Task: estimate the PBE result for a (100)-oriented surface of zirconia (space group No. 137) (t_film = 9.1 Å).
Answer: ionization energy 5.07 eV